Within HSE06, Ge on Al's site next to Hf on Al's site in α-Al2O3 (R-3c) (charge -1, spin 1/2, about C3 symmetry, nucleus: O with 4 Al at 1.81 to 2.02 Å, 4.2 Å from the atom with the most spin, mean of 3 alike) (remark: the sign means little, as η is near 1) is found to have an oxygen-17 quadrupole coupling constant (QCC) of 2.17 MHz and an asymmetry parameter η of 0.99.

The (Y_Hf + Y_Hf) complex in HfO₂ (No. 29) (charge -1, spin 1/2, about C1 symmetry, nucleus: O with 3 Hf at 2.05 to 2.28 Å, 2.37 Å from the atom with the most spin) was studied in r²SCAN on HSE06 geometries (remark: this charge is never the stable one; the electron may be partly the host's own), where its oxygen-17 quadrupole coupling constant (QCC) equals -4.10 MHz and its integrated spin magnetization in the atom's Voronoi volume equals 0.269 electrons.